crystal	space group	case	functional	remark	E − E(Pm order, 67% unlike pairs) [meV atom⁻¹]
GeBiSbSe4	Cm, #8	-	r2SCAN+rVV10	-	2.346
Ga2InNAsP	Pm, #6	Pm-type order, 56% pairs of dissimilar atoms	rMS-RPBEl	doubtful: it includes the strain energy of another functional's geometry	-1.087
ordered Ag4Al1.5Ga1.5	Pm, #6	Pm-type order, 42% pairs of dissimilar atoms	rMS-RPBEl	doubtful: it includes the strain energy of another functional's geometry	0.871